Within PBE with harmonic solubility and trapping, H in Rh containing 25 ppm Ir at 150 °C and −1 GPa (remark: positive pressure is hydrostatic tension) is found to have a log10 of the apparent Sieverts' constant in mol/(m³ Pa^½) of -3.16. hydrogen in tungsten with a vacancy concentration of 10 ppm at 500 °C was studied in PBE with harmonic solubility and trapping, where its log10 of the apparent Sieverts' constant in mol/(m³ Pa^½) equals -2.93.